Computed values

1. post-reaction complex in the gas-phase reaction of Al(CH3)3 with Si(NH2)(OSiH3)3 to give Al(CH3)2(NH2) and Si(CH3)(OSiH3)3, singlet; second reactant: a molecular model of an amino group on oxide; surface modeled: silicon oxynitride: PBE0-D3(BJ)//ωB97X-D3(BJ) (remark: not checked against measurements) enthalpy at 298 K relative to the separated reactants -129.9 kJ/mol
2. MoOCl4···Si(OH)(CH3)(OSiH3)2 precursor complex for gas-phase conversion to MoO(OSi(CH3)(OSiH3)2)Cl3 and HCl, singlet; second reactant: a molecular model of a silanol beside a methyl; surface modeled: a low-k organosilicate: PW6B95-D3(BJ)//ωB97X-D3(BJ) (remark: not checked against measurements) enthalpy at 298 K relative to the separated reactants -71.8 kJ/mol
3. precomplex for the vapor-phase conversion of HfCl4 and Si(OCH3)(OSiH3)3 into Hf(OSi(OSiH3)3)Cl3 and CH3Cl, singlet; second reactant: a molecular model of a methoxy group; surface modeled: silica: PW6B95-D3(BJ)//ωB97X-D3(BJ) (remark: not checked against measurements) enthalpy at 298 K relative to the separated reactants -104.7 kJ/mol
4. reactant-side complex (HfI4 + SiH3OH → Hf(OSiH3)I3 + HI, gas phase), singlet; second reactant: a molecular model of a lone silanol, in its smallest model; surface modeled: silica: r2SCAN-D4//ωB97X-D3(BJ) (remark: not checked against measurements) enthalpy at 298 K relative to the separated reactants -52.9 kJ/mol
5. the product complex of the gas-phase ligand exchange HfCl4 + Zn(C2H5)2 → Hf(C2H5)Cl3 + Zn(C2H5)Cl, singlet: PBE0-D3(BJ)//ωB97X-D3(BJ) (remark: not checked against measurements) enthalpy at 298 K relative to the separated reactants -48.4 kJ/mol
6. reactant complex of the gas-phase oxidative addition Ru(chd)(CO)2 + H2O → RuH(chd)(OH)(CO)2, singlet; chd: 1,3-cyclohexadiene: ωB97M-V//ωB97X-D3(BJ) (remark: not checked against measurements) enthalpy at 298 K relative to the separated reactants -53.1 kJ/mol
7. the product complex of the gas-phase protolysis Ir(MeCp)(chd) + HI → Ir(chd)I + MeCpH, singlet; MeCpH: 1-methylcyclopentadiene, chd: 1,3-cyclohexadiene: PBE0-D3(BJ)//ωB97X-D3(BJ) (remark: not checked against measurements) enthalpy at 298 K relative to the separated reactants -65.4 kJ/mol
8. product complex (PC) for the silylation SnCl2(g) + Si2H6(g) → Sn(SiH3)Cl(g) + SiH3Cl(g), singlet: r2SCAN-D4//ωB97X-D3(BJ) (remark: not checked against measurements) enthalpy at 298 K relative to the separated reactants 18.9 kJ/mol
9. reactant complex for gas-phase abstraction from WF5 by atomic hydrogen to give WF4 and HF, singlet: ωB97M-V//ωB97X-D3(BJ) (remark: not checked against measurements; strong spin-orbit coupling is left out) enthalpy at 298 K relative to the separated reactants -198.7 kJ/mol
10. reactant complex of the gas-phase addition Nb((CH3)3CN)(N(CH3)2)3 + HCl → Nb((CH3)3CNH)(N(CH3)2)3Cl, singlet: PBE0-D3(BJ)//ωB97X-D3(BJ) (remark: not checked against measurements) enthalpy at 298 K relative to the separated reactants -39.9 kJ/mol
11. product-side complex on the gas-phase ligand-exchange pathway from Rh(CH2CHCH2)3 + SiH(CH3)3 to RhH(CH2CHCH2)2 + Si(CH2CHCH2)(CH3)3, singlet: ωB97M-V//ωB97X-D3(BJ) (remark: not checked against measurements) enthalpy at 298 K relative to the separated reactants -27.5 kJ/mol
12. ligand-transfer intermediate in the gas-phase reaction TaF5 + BH3 → TaHF4 + BH2F, singlet, with both the old and the new bonds: ωB97M-V//ωB97X-D3(BJ) (remark: not checked against measurements) enthalpy at 298 K relative to the separated reactants -56.6 kJ/mol